[DFT-r2SCAN] Rb2TlF3 (C2/m): V/N = 22.1 Å³/atom
[DFT-HSE06] Ba3Ru(CN)3 (P63/m): calculated band-gap energy = 0.00 eV